DFT results

compound; space group; system; functional; remark; result
TiAgAl5; P4/mmm; -; MS2; -; density of states N(E) averaged over approximately E_F ± 0.2 eV 0.384 states/eV per atom
rhombohedral nickel(III) fluoride; R-3c, #167; -; DFT-r2SCAN; -; "D_calc 4.511 g/cc; avg. NN distance r_NN 1.858 Å; lattice constant a 4.786 Å; unit-cell parameter c 12.88 Å; avg. distance from Ni to its 6 NNs 1.858 Å"
PtSeTe; P3m1, #156; -; rVV10; without LO-TO splitting; highest Γ-point phonon frequency 178 1/cm
InAlPSb; Pmm2, #25; at 1 GPa; DFT-r2SCAN; -; theoretical VBM–CBM gap 0.6 eV
In3AlP4; P3m1, #156; -; DFT-PBEsol; -; atomic volume 24 Å3/atom
CaLiIn5; P4/mmm, #123; on the lattice of CaZnIn5; AM05; -; density of states N(E) averaged over approximately E_F ± 0.2 eV 0.470 states/eV per atom
Ag4CuAu3As4; I-42m, #121; -; HISS; -; atomic volume 19 Å3/atom
MgNbPt2; P4/mmm, #123; -; HSEsol; -; "single-crystal elastic constant C44 128.3 GPa; VRH Poisson's ratio 0.260; longitudinal sound speed in the polycrystalline material 4.900 km s⁻¹; polycrystalline transverse sound velocity 2.790 km s⁻¹; Debye temperature (elastic) 371.1 K"
Ni4AuCuSn2; Amm2, #38; -; SOGGA; -; atomic volume 13 Å3/atom
Ca6Se3TeS2; C2/m, #12; -; DFT-HSE06; -; theoretical smallest valence-to-conduction band gap at the same k-point 2.852 eV
Sc4InAl2N7; R3m; -; PBEsol0; -; theoretical VBM–CBM gap 2.5 eV
Ba4Nb2O9; P6_3/m, #176; -; DFT-HSE06; -; theoretical VBM–CBM gap 5.2 eV